Relaxed structures from a DFT study of Y on Al's site next to interstitial O in Al2O3 (R-3c)

They can include metastable forms, forms that only their symmetry keeps from distorting, and reference structures, such as a clean host or a free molecule. Many lattices were held, and may come from another functional. Learned potentials proposed many of the starting structures, and made any amorphous part.

A supercell with the defect (75 Al, 115 O and 1 Y atoms, charge +2, net moment 2 μB), relaxed in HSE06:
191
Lattice="4.7596 10.9917 -4.3321 7.1393 -9.6178 -4.3321 -11.8989 -1.374 -4.3321" pbc="T T T"
Al -0.001 -0.001 -11.072
Al -0.016 -2.737 -10.578
Al -2.375 1.363 -10.568
Al 2.385 1.382 -10.591
O 1.641 -2.829 -9.762
O 4.028 -1.252 -9.761
O 1.45 0.02 -9.757
O 6.207 -0.001 -9.754
O -3.098 2.855 -9.755
O 1.644 2.858 -9.755
O -0.919 4.122 -9.755
O -3.11 -5.372 -9.735
O -0.921 -4.112 -9.726
O -3.106 -2.853 -9.732
O -0.733 -1.251 -9.735
O -3.301 0.001 -9.732
O -0.728 1.266 -9.741
O 4.026 1.266 -9.747
O -3.095 5.376 -9.748
Al -4.764 -5.472 -8.898
Al -0.017 -5.496 -8.899
Al -2.384 -1.373 -8.897
Al 2.381 -1.338 -8.923
Al 7.128 -1.343 -8.892
Al -4.756 2.739 -8.933
Al 4.741 2.741 -8.892
Al 0.003 2.754 -8.923
Al -2.37 6.866 -8.919
Al 2.301 -4.036 -8.483
Al -4.737 -8.176 -8.411
Al -2.382 -4.107 -8.412
Al -4.767 0 -8.426
Al -0.001 0.001 -8.428
Al 4.76 0.009 -8.432
Al 9.53 -0.033 -8.373
Al -2.384 4.131 -8.442
Al 2.382 4.122 -8.425
Al -4.75 8.236 -8.414
O -3.877 -9.618 -7.626
O -6.401 -8.381 -7.603
O -1.667 -8.357 -7.575
O 0.682 -6.757 -7.567
O -4.028 -6.732 -7.577
O -6.213 -5.489 -7.576
O -1.469 -5.484 -7.57
O -4.029 -4.222 -7.576
O 0.714 -4.225 -7.581
O 5.488 -4.179 -7.617
O -6.389 -2.642 -7.59
O -1.655 -2.617 -7.568
O 3.108 -2.632 -7.598
O 7.884 -2.583 -7.574
O -3.832 -1.352 -7.563
O 0.921 -1.375 -7.592
O 5.687 -1.354 -7.59
O 10.449 -1.388 -7.553
O -6.414 -0.114 -7.587
O -1.643 -0.089 -7.553
O 3.114 -0.116 -7.606
O 7.869 -0.101 -7.575
O -4.046 1.495 -7.608
O 0.724 1.483 -7.565
O 5.481 1.482 -7.577
O 10.232 1.465 -7.557
O -6.228 2.739 -7.591
O 3.288 2.742 -7.571
O 8.054 2.736 -7.567
O -1.45 2.758 -7.583
O -4.051 4.031 -7.616
O 0.733 4.004 -7.583
O 5.483 3.996 -7.58
O -6.406 5.607 -7.581
O -1.646 5.597 -7.562
O 3.115 5.599 -7.586
O -3.822 6.875 -7.585
O 0.926 6.881 -7.597
O -6.409 8.13 -7.575
O -1.65 8.137 -7.587
O -4.045 9.735 -7.577
O 3.098 -5.407 -7.392
Al 4.773 -2.714 -6.755
Al -2.403 1.399 -6.818
Al 2.391 1.352 -6.756
Al -4.767 5.513 -6.781
Al 0.03 5.511 -6.768
Al -7.124 -6.878 -6.75
Al -2.382 -6.864 -6.734
Al 2.268 -6.933 -6.664
Al 9.533 -2.756 -6.724
Al -4.751 -2.742 -6.743
Al -0.007 -2.736 -6.738
Al -7.157 1.363 -6.742
Al 7.129 1.367 -6.73
Al 4.764 5.476 -6.737
Al -2.4 9.621 -6.745
Al 2.354 -9.639 -6.265
Al -4.759 -5.484 -6.255
Al -0.035 -5.488 -6.254
Al -7.134 -1.377 -6.266
Al 2.396 -1.406 -6.285
Al 7.156 -1.368 -6.25
Al 0.023 2.738 -6.289
Al 4.759 2.737 -6.256
Al -4.828 2.776 -6.314
Al 2.41 6.836 -6.267
Al -2.371 6.914 -6.287
Al 4.671 -5.434 -6.154
Al -2.389 -1.352 -6.249
Al -9.504 2.772 -6.239
Al 7.149 6.847 -6.246
O 1.688 0.084 -5.475
O -3.16 2.755 -5.546
O 1.47 5.512 -5.455
O 4.006 -9.783 -5.408
O 6.394 -8.367 -5.372
O 1.633 -8.158 -5.397
O -0.931 -6.872 -5.407
O 3.817 -6.904 -5.399
O -3.112 -5.607 -5.411
O 1.631 -5.615 -5.403
O 6.325 -5.6 -5.366
O -5.48 -4.008 -5.41
O -0.739 -4.004 -5.409
O 4.005 -3.973 -5.397
O -8.036 -2.762 -5.423
O 1.453 -2.763 -5.429
O -3.3 -2.725 -5.408
O 6.218 -2.747 -5.425
O -10.19 -1.529 -5.393
O -5.493 -1.488 -5.421
O -0.731 -1.478 -5.408
O 4.041 -1.488 -5.431
O -7.877 0.107 -5.422
O 6.421 0.109 -5.413
O -3.133 0.175 -5.398
O -10.444 1.386 -5.388
O -5.704 1.384 -5.437
O 3.844 1.361 -5.417
O -7.872 2.637 -5.407
O 1.622 2.623 -5.352
O 6.408 2.629 -5.423
O -0.672 4.223 -5.396
O 4.035 4.22 -5.417
O -5.497 4.257 -5.411
O -3.338 5.547 -5.426
O 6.221 5.478 -5.423
O 4.047 6.738 -5.417
O -0.725 6.771 -5.426
O 1.643 8.309 -5.393
O 6.435 8.328 -5.393
O 3.838 9.538 -5.373
O -0.935 1.44 -5.302
Al -2.322 4.282 -4.751
Al 0.084 -0.044 -4.655
Al -2.394 -4.121 -4.578
Al 2.366 -4.117 -4.551
Al -9.521 0.005 -4.572
Al -4.829 -0.007 -4.583
Al 4.784 -0.021 -4.579
Al 2.407 4.157 -4.577
Al 4.696 -8.301 -4.521
Al 4.78 8.198 -4.546
Al -2.682 1.593 -4.264
Al 2.373 -6.879 -4.051
Al 0.004 -2.807 -4.085
Al -4.764 -2.746 -4.102
Al 4.772 -2.746 -4.091
Al 2.454 1.322 -4.112
Al -7.165 1.377 -4.095
Al 4.777 5.492 -4.094
Al 0.038 5.613 -4.116
O -2.196 3.137 -3.366
O 0.935 -4.161 -3.252
O -6.251 -0.014 -3.26
O 3.343 -0.042 -3.26
O 0.85 0.951 -3.282
O -4.185 1.3 -3.297
O 1.047 4.354 -3.294
O 3.12 -5.4 -3.25
O -1.654 -2.883 -3.237
O 3.134 -2.895 -3.246
O 0.792 -1.416 -3.225
O -4.036 -1.253 -3.246
O -1.331 -0.29 -3.204
O 3.079 2.847 -3.239
O 3.175 5.405 -3.232
O -1.723 0.991 -2.853
Y -0.11 2.723 -2.764
Al 2.456 -1.433 -2.411
Al -2.462 -1.507 -2.318
Al 0.143 -0.247 -1.896
